| Compound | Space group | Case | Method | Remark | Density of states within about 0.4 eV of the Fermi level [states/eV per atom] |
|---|---|---|---|---|---|
| Hf4Se5Te3 | P3m1 | Sb substituting for Se (site 3 of 5), 1 in 15 | r2SCAN+D3(BJ) | doubtful: the average over energy may be far from the value at the Fermi level itself, and can even change the other way | 0.193 |